Calculated properties

ordered SbAsTe2.5S0.5 (R3m, No. 160)
functional: HSE06 with spin-orbit coupling
Eg^dir − Eg (HSE06+SOC): 0.00 eV

Cs2SrCdBiAs (Pmc21, No. 26)
functional: HSE06 with spin-orbit coupling
Eg^dir − Eg (HSE06+SOC): 0.00 eV

NaBi(CO3)2 (Pmc21)
functional: HSE06 with spin-orbit coupling
Eg^dir − Eg (HSE06+SOC): 0.03 eV

PbPoS3 (R3c, No. 161)
functional: HSE06 with spin-orbit coupling
Eg^dir − Eg (HSE06+SOC): 0.01 eV

Sr3Ca2Hf4O13 (Cmc21, No. 36)
functional: HSE06 with spin-orbit coupling
Eg^dir − Eg (HSE06+SOC): 0.00 eV

BiSbB3N3 (P3)
functional: HSE06 with spin-orbit coupling
Eg^dir − Eg (HSE06+SOC): 0.00 eV
valley splitting at the valence band maximum (HSE06): 0.000 meV
Rashba character of the spin texture around the conduction band minimum in HSE06: 100 %

LiBiHgAl2Te3 (Pmm2, No. 25)
functional: HSE06 with spin-orbit coupling
Eg^dir − Eg (HSE06+SOC): 0.00 eV

lead carbonate (R3m, No. 160)
functional: HSE06 with spin-orbit coupling
Eg^dir − Eg (HSE06+SOC): 0.05 eV
valley splitting at the valence band maximum (HSE06): 10 meV
Rashba character of the spin texture around the conduction band minimum in HSE06: 48 %